HSE06 run on In2Al2P3Sb (space group R3m) (remark: without LO-TO splitting) finished: top optical phonon = 441 cm-1
r²SCAN run on triclinic Cs₂Na₂ZrS₃Se (space group P1, No. 1) (remark: without LO-TO splitting) finished: top optical phonon = 383 cm-1
PET-MAD-S 1.6 (machine-learned potential) run on tetragonal TlInSeCl₆ (space group I4̄, No. 82) (remark: without LO-TO splitting) finished: top optical phonon = 292 cm-1
SevenNet-0 (machine-learned potential) run on tetragonal InSn intermetallic (space group P4/mmm, No. 123), +2% strain along the [100] axis, no transverse cell relaxation (remark: without LO-TO splitting) finished: top optical phonon = 44 cm-1
optB86b-vdW run on SbAlSe3 (space group R3m) (remark: without LO-TO splitting) finished: top optical phonon = 317 cm-1
PBEsol run on L12 NbRu₃, -0.8% biaxial strain parallel to (111) (remark: without LO-TO splitting) finished: top optical phonon = 218 cm-1
PBEsol run on tetragonal cerium silver oxide (CeAgO) (space group P4/nmm, No. 129) (remark: without LO-TO splitting) finished: top optical phonon = 445 cm-1
HSE06 run on Zn2Ni3Si (space group R-3m) (remark: without LO-TO splitting) finished: top optical phonon = 482 cm-1